r2SCAN+rVV10 predicts that the reaction Si-C + HBr → Si-Br + H-C of one molecule with one Si-C bond in hydrogenated amorphous silicon carbide (SiC:H) with 42% H (modelled as Si40C44H60) (at one 1.88 Å bond picked as typical, with the attacked Si bonded to 4 C, and the leaving C to 2 H and 2 Si at angles of 107°, 108° and 111° to the bond, with the molecule beside it, before it reacts) (remark: the glass is a bond-switching model) has an interatomic distance from the attacked Si center to the leaving-group C of 1.88 Å, an interatomic distance from the attacked Si center to the Br of the reacting molecule of 4.63 Å, a distance between the Br of the molecule and the transferred H of 1.48 Å and a leaving C–transferred H separation of 3.37 Å.
r2SCAN+rVV10 gives the reaction Si-C + HCl → Si-Cl + H-C of one molecule with one Si-C bond in non-crystalline silicon oxycarbide containing 9 atom % C but no H (simulation cell Si42C10O64) (reacted structure, one 1.89 Å bond chosen as representative, attacked Si (2 O, 2 C), leaving C (4 Si, at 84°, 103° and 112° to the bond)) (remark: the glass is a bond-switching model; other bonds change too) an interatomic distance from the attacked Si center to the leaving-group C of 3.05 Å, an interatomic distance from the attacked Si center to the Cl of the reacting molecule of 2.04 Å, a distance between the Cl of the molecule and the transferred H of 3.76 Å and a leaving C–transferred H separation of 1.11 Å.